Calculations on RbCdSb [P4/nmm, tetragonal] with r2SCAN+rVV10 yield a net spin moment of 0.00 Bohr magnetons per atom.
Calculations on V2C [P-3m1, trigonal] with r2SCAN+rVV10 yield a net spin moment of 0.00 Bohr magnetons per atom.
Calculations on K2Fe3Se4 [Ibam] with r2SCAN meta-GGA yield a net spin moment of 0.00 Bohr magnetons per atom.
With HSE06+D3, we obtain for CsNbS2 [P63/mmc, hexagonal] a net spin moment of 0.00 Bohr magnetons per atom.